Calculations on BaAl2Hf2O8 (P-3) (same cell size and shape as BaAl2Ti2O8) with evGW0@PBEsol yield a calculated bandgap energy of 6.36 eV.
Calculations on Pt3Cu4 (R3m) (+1.5% biaxial strain in the (10-10) plane) with PET-OMAD-S (machine-learned potential) yield a ΔE vs. the undeformed cell of 5.858 meV/atom and an average in-plane stress (σ_xx + σ_yy)/2 (tensile > 0) of 4.632 GPa.
With DFT (r2SCAN), we obtain for AgCo2SbTe4 (I-42m) a mass density of 6.402 g/cm3, a mean nearest-neighbour distance of 2.538 Å, a unit-cell parameter a of 5.935 Å, a c-axis length of 12.64 Å and an average distance from the Co site to its 4 nearest neighbors of 2.434 Å.
Calculations on Y3IrZn2 (P4/mmm) with hybrid DFT (HSE06) yield a D(E) averaged from about 0.2 eV below to about 0.2 eV above E_F of 0.438 states/eV per atom.
With SevenNet-l3i5 (machine-learned potential), we obtain for Ti2Br5Cl (Amm2) (remark: doubtful: it includes the strain energy of another functional's geometry) an enthalpy of formation of -1.39 eV per atom.
With DFT (PBEsol), we obtain for Tl4MnHfF12 (R-3m) (at 6 GPa) a mean atomic volume of 14.7 Å³ per atom.
Calculations on LiCuBi2O2S2 (P-4m2) with rev-vdW-DF2 yield a compression modulus of 82 GPa.
Calculations on W3BC3 (Imm2) with DFT (r2SCAN) yield a mass density of 14.06 g/cm3, a mean nearest-neighbour distance of 1.874 Å, a unit-cell parameter a of 2.659 Å, a b-axis length of 4.200 Å, a c-axis length of 12.65 Å and a mean first-shell distance ⟨R⟩ for the W site of 2.646 Å.
Calculations on Ti2Ta5 (R-3m) (+2% uniaxial strain parallel to [11-20]) with EAM (force field) yield a ΔE vs. the undeformed cell of 3.616 meV/atom and a uniaxial stress (tension positive) of 3.272 GPa.
Calculations on AsOF (P21/c) with vdW-DF3-opt2 yield a mean atomic volume of 15.9 Å³ per atom.
Calculations on BaPtSi (P213) with SevenNet-0 (machine-learned potential) yield an enthalpy of formation of -0.99 eV per atom.
Calculations on ZnIn2SnN4 (Pm) (on the lattice of ZnGa2SnN4) with HISS yield a calculated direct gap E_g,dir of 1.900 eV.
Calculations on Ba2Pd4As3Sb (P-4m2) with N12 yield a mean atomic volume of 21.1 Å³ per atom.
Calculations on ScAl2BP4 (Imm2) (same cell size and shape as GaAl2BP4) with hybrid DFT (HSE06) yield a D(E) averaged from about 0.2 eV below to about 0.2 eV above E_F of 0.146 states/eV per atom.
Calculations on Ir4NiCu (P3m1) with DFT (PBEsol) yield a D(E) averaged from about 0.2 eV below to about 0.2 eV above E_F of 1.345 states/eV per atom.
Calculations on MoFe3B4 (Pm) with PBEsol+DMFT yield a calculated bandgap energy of 0.00 eV.